{"compound": "Br in an interfacial interstitial site of the Si0.75Ge0.25/Si(001) heterostructure", "system": "0.84×10¹⁴ per cm²", "method": "r2SCAN meta-GGA", "remark": "the alloy is an ordered stand-in", "dopant segregation energy (interface minus Si bulk) [eV]": -0.04, "E(solute at interface) − E(solute in bulk Si0.75Ge0.25) [eV]": 0.03}
{"compound": "InN (11-20) with a Ti3InN (100) overlayer", "method": "r2SCAN+rVV10", "minimum atom–atom distance between film and substrate [Å]": 1.85, "interfacial dipole [eV]": -0.79}